Within PBEsol + Kubo-Greenwood, randomly placed B atoms on Si sites in tetragonal molybdenum disilicide (I4/mmm, tetragonal) (c = 5.8/100 per lattice site, or 9% relative to Si sites only, static ions, directional average) (remark: not checked against measurements; over 15% unsure, as the sampled cells differ; the extrapolation to zero broadening is over 20% unsure; the host has few or slow carriers, so it may be off severalfold) is found to have an electrical resistivity in the T → 0 limit of 41.5 μΩ·cm and a residual resistivity per unit defect concentration of 7.1 μΩ cm per % of sites.
Within B3LYP-D4/C-PCM with no outer waters, aqueous [Hg(NH3)3(H2O)2]²⁺ (trigonal bipyramidal, singlet) is found to have an oxygen–hydrogen bond length for the most positive hydrogen of 0.970 Å, a zero point energy E_ZP of 418.9 kJ/mol and a Hg coordination number of 5.
One NH3 molecule in low-density amorphous SiO2 network (solute at rest in its lowest-energy site in one amorphous cell, centred 2.39 Å from the nearest atom of the solute-free host, minimum solute–host separation r(N–Si) = 1.98 Å) was studied in r2SCAN+rVV10 (remark: the glass is a bond-switching model), where its net charge of the molecule from Bader analysis equals 0.07 e, its longest molecular bond length equals 1.022 Å, its maximum displacement magnitude among the glass matrix atoms equals 0.34 Å and its ΔE_strain of the amorphous host equals 1.12 eV.
the Rh + Cs system (two neutral atoms in free space) (lowest-energy electronic solution found, vs. two non-interacting atoms) was studied in scalar-relativistic CCSD(T) (remark: not checked against measurements), where its energy relative to the separated atoms at R = 1.5 Å equals 26.02 eV, its energy relative to the separated atoms at R = 1.6 Å equals 15.37 eV, its energy relative to the separated atoms at R = 1.8 Å equals 4.121 eV, its energy relative to the separated atoms at R = 2 Å equals -0.212 eV and its energy relative to the separated atoms at R = 2.2 Å equals -1.517 eV.
Within r2SCAN, an O atom (bonded to 2 In and 1 Ga; 2.99 Å from the defect) at an O vacancy (charge 0; the missing O was bonded to 2 In and 2 Zn; nearest metals In at 1.5 Å, Zn at 2.3 Å, In at 2.3 Å, Zn at 3.3 Å and Ga at 3.4 Å) in low-density non-crystalline InGaZnO4 (mass density 5.24 g/cm³) (remark: such values missed their lab check; a learned potential made the glass) is found to have an oxygen-17 quadrupolar coupling C_Q of 5.34 MHz and an electric-field-gradient (EFG) asymmetry η of 0.57.
The reaction N2(g) → N2* (addition to dangling bonds; one N atom bonds to each site) at two neighbouring atoms of a step's edge (bare Si and bare Si) on otherwise H-covered 4H-SiC(000-1) with bilayer steps (2.62 nm² cell) was studied in HSE06-D3(BJ)//r2SCAN+rVV10 (remark: not checked against measurements; a structure isn't fully relaxed; its electronic state is in doubt), where its reactant adsorption energy (negative if bound) equals -0.15 eV and its reaction energy from separated reactants to product equals -0.62 eV.
Within r2SCAN ΔSCF, a Ga atom (neighbours O at 1.84, 1.85, 1.85 and 1.90 Å; nearest metal Zn at 2.99 Å) in In-Ga-Zn oxide (amorphous, 5:1:3 metal atomic ratio) (defect-free quenched configuration #4) (remark: not checked against measurements; a learned potential made the glass) is found to have a gallium 2p core-level binding energy minus its mean value in the film without defects of -0.09 eV.
A silicon substitutional on indium neighboring a hydrogen interstitial defect in bixbyite indium oxide (Ia-3, cubic) (net charge +2, at the In lattice position having 6 O atoms 2.13 to 2.23 Å away) was studied in r2SCAN, where its O Bader charge (one atom, 1.0 Å from the defect center) equals -1.33 e, its O Bader charge (one atom, 2.0 Å from the defect center) equals -1.49 e, its mean QTAIM charge q(O) of 2 atoms 2.2 Å from the centre of the defect equals -1.48 e, its mean QTAIM charge q(In) of 2 atoms 2.3 Å from the centre of the defect equals 1.94 e, its In Bader charge (one atom, 2.4 Å from the defect center) equals 1.94 e and its O Bader charge (one atom, 3.3 Å from the defect center) equals -1.30 e.
an Ga3≡N• dangling bond near the Al2SiO5/GaN(0001) interface (N-face GaN(000-1)/Al2SiO5, interface no. 2, 1.2 Å on the GaN side) was studied in HISS (remark: one site in one model; shallow levels aren't counted), where its thermodynamically stable charge state for E_F at the GaN valence band maximum equals 1 e and its q(E_F = E_CBM), GaN equals -1 e.
Within RPBE//rev-vdW-DF2, cod adsorbed on Al-terminated θ-CuAl2(001) (cod: 1,5-cyclooctadiene) (remark: the same calculation in rev-vdW-DF2 missed its lab check) is found to have an E_ad (negative = bound) of -0.29 eV and a formation energy relative to CH4(g) and H2(g) of 9.01 eV.
A zinc interstitial defect in silicon (charge +2, atom: Si with 4 Si at 2.36 to 2.42 Å and 1 Zn at 2.46 Å, 2.5 Å from the defect) was studied in r2SCAN ΔSCF (remark: such values missed their lab check; one k-point can split like atoms by about 0.3 eV; the frozen core may make Si's shifts 10 to 20% too large), where its E_B(Si 2p) − E_B(Si 2p, perfect crystal) equals 0.98 eV, its initial-state term of ΔE_B(Si 2p) (defective minus perfect crystal) equals 1.05 eV and its final-state contribution to the Si 2p core-level shift relative to the perfect crystal equals -0.07 eV.
Within r2SCAN, a free-standing 0.8 nm diameter [110] nanowire of tetragonal tantalum arsenide (I41md, tetragonal) (modeled as a periodic Ta7As7 cell of 14 atoms) (remark: partly reconstructed from the ideal cut) is found to have a broadened density of states at the Fermi level (E_F in the band gap) of 0.124 states/(eV atom).
Within HSE06 ΔSCF on r2SCAN+rVV10 geometries, a Cl atom (in Cl3Hf; bonded to Hf; Cl-Hf 2.32 Å; one of 2 alike) of reacted HfCl4 (split into Cl3Hf (on F and O) and Cl (on Al)) on amorphous Al2O3 with 7.2 F atoms/nm² (adsorption density 0.90 nm⁻²) (remark: its lab check passed, but had no case like this; one small patch, and a learned potential made the glass; the surface is metastable, as it has a lower form; other products may be lower) is found to have a Cl 2p3/2 core ionization energy (relative to the vacuum level of the surface with no adsorbate, calibrated using one experimental peak) of 205.07 eV.
electron-impact cracking of SeO2Br2 gas to SeOBr2⁺ + O + 2e⁻ was studied in ωB97M-V//ωB97X-D3(BJ) (remark: not checked against measurements), where its 0 K thermochemical limit for the reaction equals 12.50 eV.
Within optB88-vdW//rev-vdW-DF2, the MoF dissociation step (MoF(a) → Mo(a) + F(a)) on Mo(110) with an existing carbon adlayer of 8.9 atoms/nm² (supercell area of 1.12 nm²) (remark: this method puts whole depositions too far uphill; the surface itself rearranges; the layer rearranges into a higher form than its reference, and a lower one may exist; the layer rearranges into a lower form than its reference; the layer has a lower arrangement that the search missed; may include a further rebuilding of the surface) is found to have a reaction energy at infinite separation of the adsorbed species of -0.47 eV.
the gas-phase reaction SiF3(NHEt) → SiF3(NH2) + C2H4 was studied in CCSD(T)//PBE0-D3(BJ) (remark: not checked against measurements), where its ΔH‡_298K for a single step equals 312.9 kJ/mol.